At the HSE06 on r2SCAN+rVV10 geometries level, tetragonal (P42/nmc) HfO2 (clamped to the polar phase's (001) plane at -3% biaxial strain, in its own lowest orientation) (remark: not checked against measurements) shows a highest filled level relative to the polar Pca21 film's (aligned at the anions) of -0.12 eV and a lowest empty level relative to the polar Pca21 film's (aligned at the anions) of 0.05 eV.